First-principles data

When AlSb (F-43m) with Ge on 1.56% of the Sb sites (2.7×10²⁰ cm⁻³) (periodic array of neutral dopants, at the undoped r2SCAN+rVV10 lattice, no spin-orbit coupling) is calculated with LAK on r2SCAN geometries (remark: not checked against measurements), the EV − EF is 0.113 eV and the EC − EF is 1.735 eV.
We ran HSE on silicon incorporated on the oxygen sublattice in α-aluminum(III) oxide (atoms exchanged with reservoirs of the pure elements) (remark: not checked against measurements) and found that its E_f(q = +3, EF = E_VBM) is -0.23 eV.
When the reaction Mo(CO)6* + O* → Mo(CO)5* + CO2* on Mo(321) precovered with 10.8 O per nm² (periodic surface cell of 1.67 square nanometres) is calculated with rev-vdW-DF2 (remark: this method missed its lab check on clean surfaces' barriers; the barrier may be too high, as the path starts above the reactants' lowest state; it binds differently on the clean surface; the clean surface's cell may differ in width), the change in apparent activation energy relative to the clean surface, both measured from the gas phase is 6.82 eV.
When HF attack on a Ti(OH)3-OTi(OH)3 cluster representing TiO2 with Ti–O bond rupture in aqueous medium (3 additional explicit water molecules, 1 M etchant, pathway in which the metal first binds the incoming group) is calculated with ωB97M-V/SMD//B3LYP-D4 (remark: this method missed its lab check; includes the metal's uptake of water; the metal may hold too few waters; forms with a further bridge, which can be much lower, were left out), the electronic energy of the pre-reaction complex with respect to the separated reactants is -87.3 kJ/mol, the ΔEel(separated reactants → TS1, Ti–F formation + H transfer) is -61.6 kJ/mol, the electronic energy change from separated reactants to the intermediate in which the metal has gained a ligand other than water and the bond is still intact is -122.3 kJ/mol, the TS2 electronic energy (Ti-O bond breaks, vs. free reactants) is -82.7 kJ/mol and the E_elec(PC) rel. to isolated reactants is -82.5 kJ/mol.
We ran PBE0-D3(BJ)//ωB97X-D3(BJ) on the homogeneous gas reaction in which MoHCl4 and BH3 swap ligands to yield MoH2Cl3 and BH2Cl (remark: not checked against measurements) and found that its ΔH of reaction at 298 K is -51.5 kJ/mol.
When the reaction Ni(tmeda)Cl* + Al(CH3)3Cl* → Ni(tmeda)(CH3)Cl* + Al(CH3)2Cl* on Al/Ni-terminated NiAl(110) (tmeda: tetramethylethylenediamine) is calculated with r2SCAN+rVV10//rev-vdW-DF2 (remark: the same calculation in rev-vdW-DF2 missed its lab check; a lower minimum lies just before the saddle; only an estimate, as no saddle converged; further bonds break past the saddle), the energy barrier measured from the isolated adsorbed reactants is 0.93 eV.
When a 2-atom Nb cluster on bare GaAs(110) (lowest form found, unreacted with the surface) is calculated with GGA-PBEsol (remark: the same calculation in r2SCAN+rVV10 missed its lab check; rests on an intact structure that is metastable against reacting with the surface; the program warned about an electronic state), the Eb/n relative to isolated gas-phase atoms (positive = bound) is 5.82 eV.
We ran RPBE on r2SCAN geometries on an extra Bi atom in amorphous Hf41Si11N48 (relaxed from the largest voids, mean over sites) (remark: the same calculation in r2SCAN missed its lab check; a learned potential made the glass; single hops understate the barrier to diffusion) and found that its lowest single-hop migration barrier is 1.15 eV and its solution energy at the saddle point of the lowest-barrier hop, relative to bulk Bi is 3.32 eV.
We ran HISS on an O vacancy near the interface of an amorphous Al2O3 layer on a WSe2 monolayer (5.8 Å deep in the a-Al2O3 layer measured from interface 1, bonded to 4 Al) (remark: one site in one model; a metastable level in HSE06; the same calculation in HSE06 missed its lab check) and found that its (+1/0) charge transition level above the VBM of monolayer WSe2 is 1.50 eV.
We ran RPBE+D4 on Mn substituted at Al sites of the NiAl(110)/graphene bilayer coincidence interface (one solute in every 1.04 nm², 9:20 surface cells coincident, 30° twist, graphene lattice strained by 0.8% and -1.2%) (remark: not checked against measurements; an idealized interface, with no sites tried inside the graphene) and found that its segregation energy at the most stable site, relative to a substitutional site in bulk NiAl (negative = favorable segregation) is -0.03 eV.
When sulfur incorporated on the arsenic sublattice adjacent to beryllium incorporated on the gallium sublattice in CuAu-type In0.5Ga0.5As (In and Ga in alternate (001) planes (the real alloy is mostly random), charge 0, atom: In with 3 As at 2.61 to 2.63 Å and 1 S at 2.64 Å, 2.6 Å from the defect) is calculated with r²SCAN, the net Bader charge on In in the ground state is 0.79 e and the shift in the QTAIM atomic charge of In from its value in the defect-free crystal is 0.08 e.
When γ-InSe (R3m) doped with Si on 3.12% of the In sites (5.3×10²⁰ cm⁻³) (bulk, neutral dopants in a periodic supercell, site with 3 Se and 1 In neighbors above the layer midplane (along z), pristine r2SCAN+rVV10 lattice constants, 3m site symmetry, SOC neglected) is calculated with TASK on r2SCAN+rVV10 geometries (remark: not checked against measurements; another form is close in energy, and other methods may prefer it), the n/ND is 1.
We ran r2SCAN+rVV10 on one Ne atom in non-crystalline InGaZnO4 (at one cell's bottleneck, in a ring of 1 Ga, 1 In, 2 Zn and 4 O atoms, centred 1.48 Å from the nearest atom of the undisturbed glass, closest contact Ne to O 2.21 Å, at the transition state) (remark: a learned potential made the glass; bonds of the glass change) and found that its highest harmonic normal-mode frequency of the gas species with the glass network fixed is 410 cm-1 and its 2nd highest guest harmonic frequency in the frozen-host approximation is 230 cm-1.
We ran GGA-PBEsol on the band of the Si-N stretch of N bonded to two C, Hf and Si (one mode per cell) at the reacting site after the step HfCp(NMe2)3 → Hf(C5H5)(NMe2)2* + NMe2* on adsorbate-free Si(100) with tilted dimers in a p(2×2) arrangement (slab model with a cell area of 1.2 nm²) (remark: not checked against measurements; the product may have lower forms) and found that its out-of-plane IR intensity per cell is 2.8 km/mol.
We ran PBEsol ΔSCF on r2SCAN+rVV10 geometries on a surface Hf atom (bonded to 5 O, and to F of the adsorbate; 1.7 Å below the adsorbate-free surface's top heavy atom) beside reacted HF (split into F (on Hf) and H (on O)) on clean amorphous HfO2 (coverage 0.84 × 10¹⁴ cm⁻²) (remark: its lab check passed, but had no case like this; one small patch, and a learned potential made the glass; other products may be lower; less sure for a transition metal in a compound) and found that its Hf 4f7/2 core-level shift with respect to the substrate line is 0.31 eV.
We ran RPBE//rev-vdW-DF2 on the reaction CHCCCHCHO* + O* → CHCCCHCO* + OH* on the Rh(100) surface and found that its energy barrier measured from the isolated adsorbed reactants is 1.28 eV.
When CdTe (F-43m) with Li on 6.25% of the Cd sites (9.0×10²⁰ cm⁻³) (periodic array of neutral dopants, at the undoped r2SCAN+rVV10 lattice, no spin-orbit coupling) is calculated with LAK on r2SCAN geometries (remark: not checked against measurements), the host-core-aligned shift of the valence band maximum (VBM) with doping is 0.044 eV, the remaining spectral weight at the top of the valence band is 98 %, the Li character of the VBM is 0.4 %, the doping-induced conduction band edge shift (aligned at the host cores) is 0.171 eV, the Bloch spectral weight of the CB edge is 96 % and the fraction of the conduction band edge state on lithium is 0.6 %.
We ran PBEsol on r2SCAN geometries on Ga_i in amorphous WO3 (charge q = +3, average of all cells) (remark: not checked against measurements; a learned potential made the glass; a saddle is unconfirmed; a lower path may be missing) and found that its barrier to diffuse 10 Å from its lowest-energy site is 2.42 eV.
We ran r²SCAN on an In atom (bonded to 6 O; 2.74 Å from the defect) at interstitial H (charge +1; as a hydroxyl; nearest metals Zn at 2.4 Å, Zn at 2.6 Å, In at 2.7 Å, In at 2.9 Å and In at 2.9 Å) in In-Zn-O in the amorphous phase (In:Zn at. ratio 2:1) (remark: such values missed their lab check, which had only other elements; a learned potential made the glass) and found that its QCC C_Q for In-115 is 164 MHz and its electric field gradient asymmetry parameter is 0.64.
We ran RPBE on the N_Zr-derived rearranged defect in Zr4Al3 in P6/mmm (initially on the 2e Zr site) (remark: not checked against measurements; a host atom left its site as it relaxed; it's magnetic in only some functionals) and found that its formation energy relative to the most stable N site in the extreme Zr-rich limit, where a native defect has zero formation energy is 2.03 eV, its formation energy relative to the most stable N site in the extreme Al-rich limit, where a native defect has zero formation energy is 0.84 eV and its relative formation energy of N (most stable site = 0) at chemical potentials midway between the two limits is 1.43 eV.
When titanium incorporated on the magnesium sublattice adjacent to gallium incorporated on the magnesium sublattice in magnesium monoxide in Fm-3m (charge 0, spin 1/2, about C2v symmetry, nucleus: Ti with 6 O at 2.05 to 2.34 Å, part of the defect and with the most spin) is calculated with r2SCAN on HSE06 geometries (remark: transition-metal guests' couplings missed their lab check; this charge is never the stable one; the orbital term is left out, and may be large; in a test radical the isotropic part was over 25% off the all-electron value), the axial component of the ⁴⁷Ti hyperfine tensor, (A∥ − a_iso)/2 is 13.7 MHz.
We ran PBEsol ΔSCF on r2SCAN+rVV10 geometries on a surface Zn atom (bonded to O and 2 F, and to N of the adsorbate; 0.1 Å below the adsorbate-free surface's top heavy atom) beside intact adsorbed SiMe3(NMe2) on wurtzite ZnO(10-10) fluorinated to 11.9 F/nm² (coverage 0.75 × 10¹⁴ cm⁻²) (remark: its lab check passed, but had no case like this; the surface is metastable, as it has a lower form; its calibration, in a metal, may not carry over; a bond of the surface opens) and found that its binding energy Eb of the zinc 2p3/2 level with respect to the vacuum level of the surface without adsorbates (calibrated to one measured line) is 1028.28 eV.
When a C atom (in C4H10AlO; bonded to 3 H and C; 3.2 Å above the adsorbate-free surface's top heavy atom) of reacted AlMe2(OiPr) (split into C4H10AlO (on Ga and O) and CH3 (on Ga)) on beta-Ga2O3 (010) (clean surface) (coverage 0.73 × 10¹⁴ cm⁻²) is calculated with r2SCAN ΔSCF on r2SCAN+rVV10 geometries (remark: not checked against measurements; the surface is metastable, as it has a lower form; other products may be lower), the shift in carbon 1s binding energy from that of carbon bonded to 3 H and one C in gaseous dimethylaluminium isopropoxide is -0.35 eV, the initial-state part of the C 1s shift (relative to C bonded to 3 H and C in gaseous AlMe2(OiPr)) is 0.60 eV and the ΔBE_fs(C 1s) relative to C bonded to 3 H and C in gas-phase AlMe2(OiPr) is -0.95 eV.
We ran r2SCAN on PBEsol geometries on Ni30Al45C25 (amorphous) (rapidly cooled from the liquid state) (remark: some light atoms bonded to each other; not fully relaxed; a learned potential made the glass) and found that its DOS at the Fermi level is 0.26 states/(eV atom).
We ran HSE on a Si vacancy near the interface of HfO2/SiO2 on Si(110) (4.4 Å into the Si from interface 4, the lower (110) face of Si against SiO2, at a site bonded to 4 Si) (remark: one site in one model; a nearby site is lower; a lower state of another sort isn't counted; a broken-symmetry spin state; this method missed its lab check) and found that its energy level above the valence band of silicon for a vertical change of charge state from +1 to 0 is 0.28 eV, its Franck-Condon relaxation energy in charge state 0 after the vertical transition from +1 is 0.19 eV, its energy level above the valence band of silicon for a vertical change of charge state from 0 to +1 is -0.08 eV, its Franck-Condon relaxation energy in charge state +1 after the vertical transition from 0 is 0.17 eV and its configuration-coordinate difference ΔQ between the +1 and 0 charge states is 2.2 amu^½ Å.
We ran r2SCAN on HSE06 geometries on Cr on Ge's site in rutile GeO2 in P42/mnm (charge 0, spin 1, about D2h symmetry, nucleus: Cr with 6 O at 1.89 to 1.90 Å, part of the defect and with the most spin) and found that its site spin magnetisation (Voronoi-cell integration) is 1.973 electrons.
We ran r²SCAN on ZnO (P63mc) with Ce on 2.08% of the Zn sites (8.8×10²⁰ cm⁻³) (periodic array of neutral dopants, at the undoped r2SCAN lattice, a competing form, site symmetry 3m) (remark: not checked against measurements) and found that its energy relative to the preferred form with site symmetry m is 0.21 eV, its mean bond distance between the cerium atom and its first neighbours is 2.212 Å, its shortest bond length around Ce is 2.201 Å, its longest first-neighbour distance around the cerium atom is 2.247 Å, its displacement of the Ce atom from its ideal lattice site is 0.09 Å and its total moment μ_tot per dopant is 0.84 μ_B.
When an O atom (bonded to 2 In, 1 Ga and 1 Zn; 3.09 Å from the defect) at interstitial H (charge -1; as a hydroxyl; nearest metals Zn at 2.4 Å, In at 2.5 Å, Zn at 2.6 Å, Zn at 3.0 Å and In at 3.0 Å) in a-In–Ga–Zn–O with cation ratio In:Ga:Zn = 2:1:2 is calculated with r²SCAN (remark: such values missed their lab check; a learned potential made the glass; it may ionize in a larger cell; metals trap two of the electrons, and in HSE06 such forms are almost never as stable as charge +1; includes a lasting rearrangement of the glass), the ¹⁷O quadrupole coupling C_Q (eQV_zz/h) is 3.55 MHz and the electric field gradient asymmetry parameter is 0.81.
When AlCl2I* → AlClI* + Cl*, Al/Cu-terminated θ-CuAl2(101) is calculated with harmonic transition-state theory on optB88-vdW//rev-vdW-DF2 (remark: the same calculation in rev-vdW-DF2 missed its lab check on barriers), the log₁₀ of the forward rate constant kf (s⁻¹) at 200 °C is 12.1, the log₁₀ of the forward rate constant kf (s⁻¹) at 300 °C is 12.2, the log₁₀ of the forward rate constant kf (s⁻¹) at 400 °C is 12.3, the lg(k_rev/s⁻¹) at 300 °C, site-normalised, unit coverages is 12.2 and the log10 of the reaction probability per gas-surface collision at 300 °C is 0.0.
When a Zn atom (bonded to 4 O; 3.36 Å from the defect) at an O vacancy holding two H (charge 0; as two H on metals; the missing O was bonded to 2 In and 2 Zn; nearest metals Zn at 1.8 Å, In at 2.2 Å, In at 2.4 Å, Zn at 2.6 Å and Ga at 3.3 Å) in a-In–Ga–Zn–O with cation ratio In:Ga:Zn = 1:1:2 is calculated with LAK on r2SCAN geometries (remark: such values missed their lab check; a learned potential made the glass), the ⁶⁷Zn NMR quadrupolar coupling parameter C_Q is -11.8 MHz.
We ran r2SCAN+rVV10 on the band of the C-C stretch of CH3 bonded to C (2 modes per cell) at the reacting site after the step ZnEt2 → ZnEt* + Et* on bare Ru(0001) (1.0 nm² cell) (remark: such values missed their lab check in r2SCAN+rVV10; the product may have lower forms) and found that its ω_harm (intensity-weighted mean) is 993 cm-1.
When the hydrogen interstitial adjacent to fluorine incorporated on the oxygen sublattice in romarchite (tin(II) oxide) (charge +2, C1 symmetry, local vibrational mode: the highest of 3, mainly a stretch of O-H) is calculated with r²SCAN, the deuterium isotopic shift Δν in the harmonic approximation (D substituted for the defect H) is -908.3 cm-1, the ratio of harmonic wavenumbers before and after replacing the H atom in the defect with deuterium is 1.373 and the Δω_harm (¹⁶O → ¹⁸O at an O site 0.98 Å from the defect H) is -11.1 cm-1.